Simulation summary

Formula	Symmetry	Case	Method	Remark	Result
zinc oxide ZnO	-	complex of F substituting for O and a Zn vacancy, net spin 2 μB at charge +1 and 1 μB at charge 0	HSE06	the carrier changes its orbital on the way; such barriers missed their lab check, and real ones can be far lower	Marcus activation energy for electron capture by the defect in charge state +1 0.90 eV; classical activation energy for hole capture at charge 0, from the CC diagram 0.02 eV; non-radiative hole-capture barrier by Marcus theory, starting from charge state 0 0.03 eV
Si	-	complex of a Ge substitutional and the N interstitial, net spin 1 μB at charge 0 and 0 μB at charge -1, in a metastable form at charge 0	HISS	such barriers missed their lab check, and real ones can be far lower	Marcus activation energy for electron capture by the defect in charge state 0 0.68 eV
c-BN	-	B antisite on the N site, net spin 2 μB at charge 0 and 1 μB at charge -1	r2SCAN	the spin is unsure; such barriers missed their lab check, and real ones can be far lower	Marcus activation energy for electron capture by the defect in charge state 0 1.75 eV; non-radiative hole-capture barrier by Marcus theory, starting from charge state -1 0.57 eV
4H-SiC	P63mc	B on C's site next to Mg on Si's site, on the hexagonal site of C and the hexagonal site of Si, net spin 0 μB at charge +3 and 1 μB at charge +2, in a metastable form at charge +2	HSE06	it has rearranged away from the named sites; the same atoms are lower as another defect; one charge is never the lowest (negative U); such barriers missed their lab check, and real ones can be far lower	Marcus activation energy for electron capture by the defect in charge state +3 0.90 eV; classical activation energy for hole capture at charge +2, from the CC diagram 0.36 eV; non-radiative hole-capture barrier by Marcus theory, starting from charge state +2 0.34 eV
rutile SnO$_{2}$	-	C substituting for O, net spin 1 μB at charge +5 and 0 μB at charge +4, in a metastable form at charge +5	r2SCAN	it has rearranged away from the named sites; one charge is never the lowest (negative U); the same atoms are lower as another defect; an unsure charge correction; one charge would lose its carrier to a band; from an extrapolated curve; such barriers missed their lab check, and real ones can be far lower	Marcus activation energy for electron capture by the defect in charge state +5 0.08 eV; non-radiative hole-capture barrier by Marcus theory, starting from charge state +4 0.43 eV
alpha-quartz SiO$_{2}$	-	complex of C substituting for O and the Li interstitial, net spin 1 μB at charge +2 and 2 μB at charge +1, in a metastable form at charge +1	HSE06	one charge is never the lowest (negative U); the pair isn't bound at some charges; other motions may carry the capture; one vibration describes it poorly; from an extrapolated curve; such barriers missed their lab check, and real ones can be far lower	non-radiative hole-capture barrier by Marcus theory, starting from charge state +1 0.12 eV
β-Ga$_{2}$O$_{3}$	-	Sr substituting for Ga, on the Ga site with 6 O neighbours at a mean 2.00 Å, net spin 1 μB at charge +2 and 2 μB at charge +1	DD-r²SCAN	the same atoms are lower as another defect; the spin is unsure; may be a broken-symmetry spin state; the carrier's state changes on the way, so the curve is extrapolated; such barriers missed their lab check, and real ones can be far lower	Marcus activation energy for electron capture by the defect in charge state +2 2.20 eV
ordered Hf$_{0.5}$Zr$_{0.5}$O$_{2}$	Pc, #7	N interstitial, net spin 0 μB at charge +3 and 1 μB at charge +2, in a metastable form at charge +3	DD-r²SCAN	other motions may carry the capture; such barriers missed their lab check, and real ones can be far lower	Marcus activation energy for electron capture by the defect in charge state +3 2.13 eV
α-Al$_{2}$O$_{3}$	R$\bar{3}$c, #167	Cu substituting for Al, net spin 1 μB at charge +1 and 2 μB at charge 0	HSE06	from an extrapolated curve; such barriers missed their lab check, and real ones can be far lower	non-radiative hole-capture barrier by Marcus theory, starting from charge state 0 0.09 eV
monoclinic HfO$_{2}$	-	complex of C substituting for O and an O vacancy, on the O site with 3 Hf neighbours at a mean 2.08 Å and the O site with 3 Hf neighbours at a mean 2.08 Å, net spin 1 μB at charge +3 and 0 μB at charge +2, in a metastable form at charge +2	HSE06	it has rearranged away from the named sites; one charge is never the lowest (negative U); the host also self-traps holes; such barriers missed their lab check, and real ones can be far lower	non-radiative hole-capture barrier by Marcus theory, starting from charge state +2 0.60 eV
wurtzite GaN	P63mc	Si on Ga's site next to a vacancy of Ga, net spin 1 μB at charge +1 and 2 μB at charge 0	HSE06	the spin is unsure; may be a broken-symmetry spin state; the carrier changes its orbital on the way; such barriers missed their lab check, and real ones can be far lower	non-radiative hole-capture barrier by Marcus theory, starting from charge state 0 0.08 eV
aluminum nitride AlN	-	complex of Mg substituting for Al and an Al vacancy, net spin 2 μB at charge -2 and 1 μB at charge -3	DD-r²SCAN	the pair isn't bound at some charges; such barriers missed their lab check, and real ones can be far lower	Marcus activation energy for electron capture by the defect in charge state -2 1.67 eV; non-radiative hole-capture barrier by Marcus theory, starting from charge state -3 2.06 eV